A (01-1) slab of Br4ClTa (P-1) was studied in r²SCAN, where its surface energy γ equals 0.03 J/m^2. Within r²SCAN, a (112) slab of ordered Hf0.5Ti0.5Ir3 (P4/mmm) is found to have a surface energy γ of 2.68 J/m^2. A (310) slab of B2 AlTi (Pm-3m) was studied in r²SCAN, where its surface energy γ equals 1.78 J/m^2. A (001) slab of imiterite (Ag2HgS2) (P2_1/c) was studied in r²SCAN+rVV10 (remark: perhaps lowered by a distortion), where its surface energy γ equals 0.51 J/m^2.